DFT results

ZrAg2Au in I4/mmm | PBEsol | elastic stiffness constant C13 128.7 GPa | elastic stiffness constant C33 161.1 GPa | elastic stiffness constant C44 76.60 GPa | ν (Hill average) 0.363 | polycrystalline longitudinal sound velocity 4.121 km s⁻¹ | transverse wave speed c_T in a polycrystalline solid 1.913 km s⁻¹